Computed values

Cl substituted for Si at the (211) twin boundary of C11b-type WSi2, one impurity atom per 0.85 nm² by r²SCAN (remark: not checked against measurements) → E_seg at the most stable segregation site, relative to a substitutional site in bulk WSi2 (negative if bound) -1.93 eV
Cl substituting for Si at the coincidence interface of tetragonal WSi2(110) with Ti-terminated TiN(111), substituting on the most open Si site, one solute atom per 0.71 nm², matched at 4:9 surface cells, rotated by 0.2°, TiN strained by 1.2% and 0.4% by r²SCAN (remark: not checked against measurements; an idealized interface, with no sites tried inside the TiN) → impurity segregation energy with respect to a substitutional lattice site in bulk WSi2 (negative if bound) -1.36 eV